First-principles data

- MgFe$_{2}$PdO$_{6}$ (space group R3): r2SCAN+U maximum local magnetic moment 3.92 μ_B, magnetic energy difference ΔE = E$_{other}$ − E$_{FM}$ (lowest-energy other order) -19 meV per magnetic atom